Compound  Symmetry  System  Theory  Remark  Result
interstitial H near the interface of GeO2 on Ge(001)  -  5.0 Å into the amorphous GeO2 from interface 1, bonded to 1 O at charge +1, bonded to 1 O at charge -1  TASK  one site in one model; a metastable level in HSE06; the H stays a proton, with its electrons on the stack's own atoms; not converged with the cell's size; its depth differs with its charge; the same calculation in HSE06 missed its lab check  transition level above valence band of Ge (+1/0) 0.04 eV
S substituting for Co at the coincidence interface of Si-terminated CoSi2(111) with N-terminated WC-type TaN(0001)  -  substituting on the most compressed Co site, one solute atom per 0.86 nm², matched at 7:12 surface cells, rotated by 10.9°, TaN strained by -2.2% and -2.2%  r2SCAN  not checked against measurements; an idealized interface, with no sites tried inside the TaN; a lower structure may exist; the clean interface may be only metastable  segregation energy from a substitutional site in bulk CoSi2 (negative if bound) -0.20 eV
bare Ag(111)  -  reaction W(CO)6 → W(CO)5* + CO* (dissociative adsorption), 1.15 nm² cell  r2SCAN+rVV10  -  zero-point correction to the activation barrier (from the adsorbed state) -0.04 eV; zero-point correction to the transition-state energy (relative to the separated reactants) -0.04 eV; zero-point correction to the adsorption energy before reaction 0.00 eV; zero-point correction to the reaction energy (from the separated reactants to the product) -0.06 eV
wurtzite ZnO  P63mc  Br on O's site, charge +1, no free-carrier scattering, 1e20 defects/cm³  HSE06 (partly with r2SCAN force constants) + T-matrix and Boltzmann transport  the same calculation in r2SCAN missed its lab check on dopants that give free carriers; the defect's scattering is probably a little low  mean phonon-defect scattering rate from the force-constant change alone (1.5 THz) 1.5 ns⁻¹; mean phonon-defect scattering rate from the force-constant change alone (2 THz) 13 ns⁻¹; mean phonon-defect scattering rate from the force-constant change alone (3 THz) 61 ns⁻¹; mean phonon-defect scattering rate from the force-constant change alone (4 THz) 59 ns⁻¹
α-cristobalite SiO₂(101) surface with 4.9 single silanol groups per nm²  -  band of the symmetric C-H stretch of CH2 bonded to two C (one mode per cell) at the reacting site before the step O-Ru(EtCp)* + N2H4 → O-Ru(NHNH2)* + EtCpH (earlier: Ru(EtCp)(dmpd) binds at O-H and loses dmpd as Hdmpd; dmpd = 2,4-dimethylpentadienyl), 1.6 nm² supercell  PBEsol  such values missed their lab check in r2SCAN+rVV10; another conformer than in r2SCAN+rVV10  harmonic wavenumber 2920 cm-1
amorphous In-Ga-Zn oxide (In:Ga:Zn = 5:1:3)  -  O atom (neighbours Zn at 1.88 Å (which has 3 O), Zn at 2.05 Å (5 O), In at 2.07 Å (4 O); H at 2.26 Å; 2.26 Å from the defect) at an O vacancy with one H 3.8 Å away (charge -1; as H on metal; the missing O was bonded to 1 Ga and 2 Zn; the metals nearest to the vacant site are In at 1.6 Å, In at 1.8 Å, Zn at 1.9 Å, Zn at 3.5 Å and In at 3.6 Å)  r2SCAN  such values missed their lab check; a learned potential made the glass; it may ionize in a larger cell; metals trap two of the electrons, and in HSE06 such forms are almost never as stable as charge +1  quadrupole coupling C_Q of ¹⁷O 4.88 MHz; field-gradient asymmetry η 0.54
hydroxyl-covered α-Al₂O₃(11̄02) with terminal OH at 4.1/nm² and bridge-bonded OH at 4.1/nm²  -  band of the symmetric C-H stretch of CH3 bonded to Si (3 modes per cell) at the reacting site after the step O-H* + SiMe3(NMe2) → O-SiMe3* + HNMe2, 1.2 nm² supercell  PBEsol  such values missed their lab check in r2SCAN+rVV10; the product may have lower forms  harmonic wavenumber (intensity-weighted mean) 2907 cm-1
reaction Rh(MeCp)(chd)* → Rh(chd)* + (MeCp)* on Rh(211) precovered with 7.9 O per nm²  -  1.78 nm² cell, chd: 1,3-cyclohexadiene  harmonic transition-state theory on rev-vdW-DF2  this method missed its lab check on clean surfaces' barriers; the layer rearranges into a higher form than its reference, and a lower one may exist; may be too fast, as any rise to the separated fragments isn't counted  log10 of the reaction probability per collision from the gas (300 °C, if the layer doesn't block it) 0.0
amorphous In-Ga-Zn-O (In:Ga:Zn = 3:1:1)  -  Zn atom (neighbours O at 1.99, 2.01 and 2.04 Å; H at 1.63 Å; nearest metal Zn at 3.16 Å; 1.63 Å from the defect) at interstitial H (charge -1; as H on metal; nearest metals Zn at 1.6 Å, In at 2.3 Å, In at 2.6 Å, Zn at 3.7 Å and Ga at 3.7 Å)  LAK on r2SCAN geometries  such values missed their lab check; a learned potential made the glass; usually not the lowest form at this charge; includes a lasting rearrangement of the glass; the sign means little, as η is near 1  quadrupole coupling C_Q of ⁶⁷Zn -12.1 MHz; field-gradient asymmetry η 0.92
H at an S vacancy near the interface of hexagonal BN with monolayer MoS₂  -  defect depth 1.5 Å from interface 1, host monolayer MoS₂  HSE06+D3(BJ)  one site in one model; includes a wider rearrangement of the stack; a broken-symmetry spin state; not checked against measurements  binding energy (positive if bound) relative to a free H atom (charge -1 before and after) 2.89 eV; binding energy (positive if bound) relative to a free H atom (Fermi level at the CBM of monolayer MoS2) 2.89 eV
amorphous indium-gallium oxide (1:5 In:Ga)  -  Ga atom (bonded to 4 O; 2.84 Å from the defect) at an O vacancy holding one H (charge -1; as H on metal; the missing O was bonded to 3 Ga; nearest metals Ga at 1.7 Å, Ga at 1.8 Å, Ga at 2.2 Å, In at 3.2 Å and Ga at 3.4 Å)  HSE06 on r2SCAN geometries  such values missed their lab check; a learned potential made the glass; metals trap two of the electrons, and in HSE06 such forms are almost never as stable as charge +1  quadrupole coupling C_Q of ⁷¹Ga -19.2 MHz
monoclinic Ga₂O₃  -  In_Ga-Zn_Ga, charge 0, spin 1/2, on the Ga site with 4 O at a mean 1.84 Å and the Ga site with 6 O at a mean 2.00 Å, about Cs symmetry, nucleus: Ga with 6 O at 1.92 to 2.08 Å, 2.05 Å from the atom with the most spin, mean of 2 alike  PBEsol on HSE06 geometries  the isotropic part lacks core polarization  isotropic ⁶⁹Ga hyperfine coupling a -49.1 MHz; axial ⁶⁹Ga hyperfine coupling b (A∥ = a + 2b) -0.62 MHz
A-type La₂O₃  -  Ge_La-V_O, charge -1, on the O site with 4 La at 2.37 to 2.45 Å, atom: Ge with 2 O at 1.98 to 2.08 Å, part of the defect  r2SCAN ΔSCF  such values missed their lab check  core-level Ge 2p binding-energy shift (relative to Ge on La's site at charge +1) -2.53 eV; initial-state part of the Ge 2p shift (relative to Ge on La's site at charge +1) -1.67 eV; final-state (screening) part of the Ge 2p shift (relative to Ge on La's site at charge +1) -0.86 eV
single Pt atom adsorbed on Al(111) at a biaxial strain of −3%  -  -  transition-state theory on PBEsol with r2SCAN+rVV10's prefactor  not checked against measurements  rate per path of hopping in the easiest direction (25 °C) 6.8e+10 s⁻¹
p(2×2) buckled-dimer reconstruction of clean Ge(100)  -  band of the Mo-O stretch of O bonded to Ge and Mo (one mode per cell) at the reacting site after the step MoO2Cl* → MoO2* + Cl* (earlier: MoO2Cl2 dissociates at its bond to Cl), 1.3 nm² supercell  PBEsol  not checked against measurements; the product may have lower forms  infrared intensity (per cell, field normal to the surface) 2.8 km/mol
wurtzite GaN  P63mc  Mn on Ga's site, charge +2, 2 unpaired electrons  HSE06  from a small supercell, whose images affect the defect strongly  distance from Mn to N (the 4 nearest N) 1.81 Å; stretching force constant between Mn and N (the 4 nearest N) 10.8 eV/Å²